Task: estimate the LAK on r²SCAN geometries result for a Ga atom (bonded to 4 O at 1.82 to 1.85 Å) in amorphous InGaO_x (In/Ga = 1/5) (undefected host, quenched structure no. 8) (remark: such values missed their lab check; a learned potential made the glass).
Answer: quadrupole interaction constant C_Q of the ⁷¹Ga nucleus -10.5 MHz

Task: estimate the r²SCAN result for a Ga atom (with a share of the trapped electrons; neighbours O at 1.91, 1.91 and 1.94 Å; nearest metal Ga at 2.45 Å; 1.66 Å from the defect) at an O vacancy holding one H (charge -1; as H on metal; the missing O was bonded to 3 Ga; nearest metals Ga at 1.5 Å, Ga at 1.7 Å, Ga at 2.0 Å, Ga at 3.1 Å and Ga at 3.3 Å) in amorphous Ga2O3 (a-Ga2O3) (remark: such values missed their lab check; a learned potential made the glass; metals trap two of the electrons).
Answer: quadrupole interaction constant C_Q of the ⁷¹Ga nucleus -23.7 MHz and electric field gradient asymmetry parameter 0.50

Task: estimate the LAK on r²SCAN geometries result for a Ga atom (bonded to 4 O at 1.83 to 1.94 Å) in amorphous GaZnO_x (Ga/Zn = 5/1) (undefected host, quenched structure no. 7) (remark: such values missed their lab check; a learned potential made the glass).
Answer: quadrupole interaction constant C_Q of the ⁷¹Ga nucleus -16.6 MHz

Q: What does r²SCAN with semicore states give for a Ga atom (bonded to 4 O at 1.82 to 1.86 Å) in amorphous In-Ga oxide (In:Ga = 2:1) (defect-free, quenched sample 6) (remark: such values missed their lab check; a learned potential made the glass; the sign means little, as η is near 1)?
A: The quadrupole interaction constant C_Q of the ⁷¹Ga nucleus is -5.0 MHz.

Q: What does HSE06 on r²SCAN geometries give for a Ga atom (bonded to 4 O; 3.68 Å from the defect) at an O vacancy (charge +2; the missing O was bonded to 2 Ga and 1 Zn; nearest metals Ga at 1.6 Å, Ga at 2.0 Å, Zn at 2.0 Å, Zn at 3.0 Å and Zn at 3.4 Å) in amorphous GaZnO_x (Ga/Zn = 1/1) (remark: such values missed their lab check; a learned potential made the glass; includes a lasting rearrangement of the glass)?
A: The quadrupole interaction constant C_Q of the ⁷¹Ga nucleus is 11.9 MHz.

Task: estimate the LAK on r²SCAN geometries result for a Ga atom (bonded to 5 O; 3.68 Å from the defect) at an O vacancy holding one H (charge -1; as H on metal; the missing O was bonded to 2 In, 1 Ga and 1 Zn; nearest metals In at 2.1 Å, Zn at 2.1 Å, Ga at 2.3 Å, In at 2.9 Å and Ga at 3.4 Å) in amorphous oxide with a metal composition of In:Ga:Zn = 2:3:1 (remark: such values missed their lab check; a learned potential made the glass; it may ionize in a larger cell; metals trap two of the electrons, and in HSE06 such forms are almost never as stable as charge +1).
Answer: quadrupole interaction constant C_Q of the ⁷¹Ga nucleus -21.1 MHz

Task: estimate the r²SCAN result for a Ga atom (bonded to 4 O; 3.75 Å from the defect) at an O vacancy (charge +2; the missing O was bonded to 2 In and 1 Ga; nearest metals Ga at 2.0 Å, In at 2.1 Å, In at 2.5 Å, In at 3.0 Å and In at 3.2 Å) in amorphous InGaO_x (In/Ga = 1/2) (remark: such values missed their lab check; a learned potential made the glass; the sign means little, as η is near 1).
Answer: quadrupole interaction constant C_Q of the ⁷¹Ga nucleus -17.7 MHz and electric field gradient asymmetry parameter 0.91

Task: estimate the HSE06 on r²SCAN geometries result for a Ga atom (bonded to 4 O; 3.88 Å from the defect) at interstitial H (charge +1; as a hydroxyl; nearest metals Ga at 2.3 Å, Ga at 2.6 Å, Ga at 2.7 Å, Ga at 3.1 Å and Ga at 3.3 Å) in amorphous GaZnO_x (Ga/Zn = 2/1) (remark: such values missed their lab check; a learned potential made the glass; includes a lasting rearrangement of the glass).
Answer: quadrupole interaction constant C_Q of the ⁷¹Ga nucleus 11.4 MHz

Q: What does LAK on r²SCAN geometries give for a Ga atom (bonded to 4 O; 3.95 Å from the defect) at interstitial H (charge +1; as a hydroxyl; nearest metals Ga at 2.4 Å, In at 2.6 Å, In at 2.7 Å, In at 3.4 Å and In at 3.6 Å) in amorphous InGaO_x (In/Ga = 3/1) (remark: such values missed their lab check; a learned potential made the glass; the sign means little, as η is near 1)?
A: The quadrupole interaction constant C_Q of the ⁷¹Ga nucleus is -19.3 MHz.

Q: What does HSE06 on r²SCAN geometries give for a Ga atom (bonded to 4 O; 3.42 Å from the defect) at an O vacancy holding two H (charge +2; as one H on metal and a hydroxyl; the missing O was bonded to 2 In and 2 Ga; nearest metals Ga at 2.0 Å, In at 2.3 Å, Ga at 2.3 Å, In at 3.0 Å and In at 3.3 Å) in amorphous InGaO_x (In/Ga = 1/1) (remark: such values missed their lab check; a learned potential made the glass)?
A: The quadrupole interaction constant C_Q of the ⁷¹Ga nucleus is -16.8 MHz.

Task: estimate the r²SCAN result for a Ga atom (with a share of the trapped electrons; neighbours O at 1.92, 2.01, 2.04 and 2.11 Å; nearest metal Zn at 2.73 Å; 1.56 Å from the defect) at an O vacancy (charge 0; the missing O was bonded to 2 Ga and 1 Zn; nearest metals Ga at 1.6 Å, Zn at 1.7 Å, Ga at 2.2 Å, Ga at 2.6 Å and In at 3.3 Å) in amorphous oxide with a metal composition of In:Ga:Zn = 1:4:1 (remark: such values missed their lab check; a learned potential made the glass).
Answer: quadrupole interaction constant C_Q of the ⁷¹Ga nucleus -15.9 MHz and electric field gradient asymmetry parameter 0.44

Q: What does HSE06 on r²SCAN geometries give for a Ga atom (bonded to 4 O and 1 H; to 5 O without the defect; 1.85 Å from the defect) at an O vacancy with one H 3.8 Å away (charge -1; as H on metal; the missing O was bonded to 1 In, 1 Ga and 2 Zn; the metals nearest to the vacant site are Zn at 1.6 Å, In at 1.6 Å, Zn at 2.1 Å, Zn at 2.4 Å and Ga at 2.9 Å) in amorphous In-Ga-Zn oxide (In:Ga:Zn = 1:1:4) (remark: such values missed their lab check; a learned potential made the glass; it may ionize in a larger cell; metals trap two of the electrons, and in HSE06 such forms are almost never as stable as charge +1)?
A: The quadrupole interaction constant C_Q of the ⁷¹Ga nucleus is -19.2 MHz.